{"formula": "Ga5Al3N7P", "sg": "P3m1", "case": "Fe substituting for Ga (site 2 of 5), 6.67% Fe", "xc": "PBEsol", "remark": "doubtful: the moment doesn't fit the electron count, so bands are partly filled on this k-mesh", "calculated E_LUMO − E_HOMO [eV]": 0.000}
{"formula": "La2MoO6", "sg": "I41/acd", "case": "Pt substituting for Mo, 1 in 4", "xc": "M05", "calculated E_LUMO − E_HOMO [eV]": 2.299, "total spin magnetic moment of the cell [μ_B]": 2, "maximum spin magnetic moment on a single atom [μ_B]": 0.672}
{"formula": "In3Al3NP5", "sg": "P3m1", "case": "Ga substituting for Al (site 1 of 3), 1 in 9", "xc": "LDA", "calculated E_LUMO − E_HOMO [eV]": 0.000}
{"formula": "BaBF5", "sg": "Pmn21", "case": "Ge substituting for B, 1 in 4", "xc": "GW (G₀W₀@r2SCAN)", "calculated E_LUMO − E_HOMO [eV]": 4.970}
{"formula": "MgZnSe2", "sg": "P3m1", "case": "Sb substituting for Se (site 6 of 6), 16.7% Sb", "xc": "PBEsol", "calculated E_LUMO − E_HOMO [eV]": 0.000}
{"formula": "SnGaAgS4", "sg": "I-4", "case": "Bi substituting for Sn, site fraction 1/5", "xc": "DD-RSH-CAM", "calculated E_LUMO − E_HOMO [eV]": 1.206, "total spin magnetic moment of the cell [μ_B]": 1, "maximum spin magnetic moment on a single atom [μ_B]": 0.171}
{"formula": "AlIn7P4As4", "sg": "Pm", "case": "neutral missing In atom (site 5 of 7), periodic cell with 32 atoms", "xc": "LDA", "remark": "doubtful: a missing or small moment may come from starting with too little spin, or none", "calculated E_LUMO − E_HOMO [eV]": 0.000}
{"formula": "YAgSSe", "sg": "R-3m", "case": "P substituting for S, 1 in 8", "xc": "PBEsol0", "calculated E_LUMO − E_HOMO [eV]": 1.371, "total spin magnetic moment of the cell [μ_B]": 0.999, "maximum spin magnetic moment on a single atom [μ_B]": 0.254}
{"formula": "beta-As2Te3", "sg": "R-3m", "xc": "r2SCAN+SOC", "calculated E_LUMO − E_HOMO [eV]": 0.192}
{"formula": "scheelite-type MoBaO4", "sg": "I4_1/a", "case": "Pb substituting for Mo, site fraction 1/4", "xc": "GW (G₀W₀@HSE06)", "calculated E_LUMO − E_HOMO [eV]": 3.671}
{"formula": "AuZn4P7", "sg": "P1", "case": "distant dopant pair", "xc": "optB88-vdW", "calculated E_LUMO − E_HOMO [eV]": 0.052}
{"formula": "Zn3MgS3Te", "sg": "Pm", "case": "Li substituting for Zn (site 3 of 3), with 16.7% lithium", "xc": "PBEsol", "calculated E_LUMO − E_HOMO [eV]": 0.000}
{"formula": "In5P2AsSb2", "sg": "Cm", "case": "Si substituting for P, site fraction 1/6", "xc": "BEEF-vdW", "calculated E_LUMO − E_HOMO [eV]": 0.000}
{"formula": "Ge3Si11", "sg": "Cm", "case": "neutral missing Si atom (site 3 of 11), periodic cell with 28 atoms", "xc": "HSE06", "calculated E_LUMO − E_HOMO [eV]": 0.000}
{"formula": "Ga3NPAs", "sg": "P3m1", "case": "neutral interstitial H atom, periodic cell with 48 atoms", "xc": "r2SCAN", "remark": "doubtful: the moment doesn't fit the electron count, so bands are partly filled on this k-mesh", "calculated E_LUMO − E_HOMO [eV]": 0.000}
{"formula": "InCuSrSe3", "sg": "P2_1/m", "xc": "vdW-DF3-opt2", "calculated E_LUMO − E_HOMO [eV]": 0.067}
{"formula": "Ge8S3SeTe4", "sg": "Cm", "case": "Sb substituting for Ge (site 6 of 8), with 12.5% antimony", "xc": "LDA", "calculated E_LUMO − E_HOMO [eV]": 0.000}
{"formula": "chalcopyrite AgInSe2", "sg": "I-42d", "case": "Nb substituting for In, 1 in 8", "xc": "PBE0", "calculated E_LUMO − E_HOMO [eV]": 1.067, "total spin magnetic moment of the cell [μ_B]": 2, "maximum spin magnetic moment on a single atom [μ_B]": 1.395}
{"formula": "Pb4AsSbBr2", "sg": "P2/m", "xc": "HSE06", "calculated E_LUMO − E_HOMO [eV]": 0.000}
{"formula": "kesterite Cu2ZnSnSe4", "sg": "I-4", "case": "Cd substituting for Sn, 1 in 4", "xc": "HSE06", "calculated E_LUMO − E_HOMO [eV]": 0.000}
{"formula": "MoW3S5Te3", "sg": "P3m1", "case": "Sb substituting for W (site 1 of 3), site fraction 1/9", "xc": "r2SCAN+rVV10", "calculated E_LUMO − E_HOMO [eV]": 0.000}
{"formula": "In2CuPSe2", "sg": "I-4m2", "case": "Zn substituting for Cu, site fraction 1/5", "xc": "r2SCAN+D3(BJ)", "calculated E_LUMO − E_HOMO [eV]": 0.000}
{"formula": "W4Zn3MgO16", "sg": "P2", "case": "N substituting for O (site 8 of 8), site fraction 1/32", "xc": "PBEsol", "calculated E_LUMO − E_HOMO [eV]": 0.297}
{"formula": "1T-TiS2", "case": "Br substituting for S, site fraction 1/18", "xc": "optB88-vdW", "calculated E_LUMO − E_HOMO [eV]": 0.000}
{"formula": "ZnHg2STe2", "sg": "I-4m2", "case": "Sb substituting for S, site fraction 1/5", "xc": "r2SCAN", "calculated E_LUMO − E_HOMO [eV]": 0.000}
{"formula": "GaIn3Se2S2", "sg": "Cm", "case": "neutral missing In atom (next to 1 In, 2 S and 1 Se), periodic cell with 24 atoms", "xc": "rVV10", "calculated E_LUMO − E_HOMO [eV]": 0.000}
{"formula": "SnHf2GeO8", "sg": "C2/m", "case": "neutral missing Hf atom, periodic cell with 36 atoms", "xc": "DD-r2SCANH", "calculated E_LUMO − E_HOMO [eV]": 2.954, "total spin magnetic moment of the cell [μ_B]": 4, "maximum spin magnetic moment on a single atom [μ_B]": 0.768}
{"formula": "β-InSe", "case": "Cd substituting for Se, site fraction 1/16", "xc": "HSE06+D3(BJ)", "calculated E_LUMO − E_HOMO [eV]": 0.000}
{"formula": "ordered Sn0.3Ge0.3Si0.4", "sg": "Cm", "case": "neutral missing Ge atom (next to 1 Ge and 3 Si), periodic cell with 30 atoms", "xc": "HSE06", "calculated E_LUMO − E_HOMO [eV]": 0.000}
{"formula": "wurtz-kesterite SnCoLi2S4", "case": "neutral missing Sn atom, periodic cell with 32 atoms", "xc": "PBEsol", "remark": "doubtful: the moment doesn't fit the electron count, so bands are partly filled on this k-mesh", "calculated E_LUMO − E_HOMO [eV]": 0.000}
{"formula": "Cd3STe2", "sg": "P3m1", "case": "neutral missing Cd atom (site 4 of 6), periodic cell with 48 atoms", "xc": "PBEsol", "calculated E_LUMO − E_HOMO [eV]": 0.000}
{"formula": "Sn2PtS3Se3", "sg": "P3m1", "case": "Te substituting for Se (site 1 of 3), 1 in 12", "xc": "rVV10", "calculated E_LUMO − E_HOMO [eV]": 0.000}